MgSc2Pd3 intermetallic in P4/mmm, No. 123; r²SCAN; bulk modulus: 112 GPa
Ti4C3Bi in R-3m; MACE-MPA-0 (machine-learned potential) (remark: doubtful: the cell is unstable against strain in DFT); bulk modulus: 204 GPa
zinc-blende InP; GGA-PBEsol; bulk modulus: 66 GPa [lab value: bulk modulus 72.5 GPa]
K4Pd2TeSe3 in Cm, No. 8; r²SCAN; bulk modulus: 29 GPa
Pd3AuSn6 intermetallic in R-3m, No. 166; GGA-PBEsol; bulk modulus: 97 GPa
LaPdMnGe2 (lanthanum palladium manganese germanide) in I-4m2, No. 119; GGA-PBEsol; bulk modulus: 107 GPa
AlInGa2O6 (aluminum indium gallium oxide) in P31, No. 144; MACE-MPA-0 (machine-learned potential); bulk modulus: 60 GPa
Hf3PTe3 in P21/m, No. 11; SevenNet-0 (machine-learned potential); bulk modulus: 60 GPa
AgCuCdSiTe4 in I-4, No. 82; MACE-MPA-0 (machine-learned potential); bulk modulus: 42 GPa
Sr3Ca3SnSi2 in P-62c; PET-MAD-S 1.6 (machine-learned potential); bulk modulus: 36 GPa
CuIn4AlSe8 (copper indium aluminum selenide) in P-42m, No. 111; BEEF-vdW; bulk modulus: 27 GPa
Y2NiGe in P21/m; PET-OMat-S (machine-learned potential); bulk modulus: 75 GPa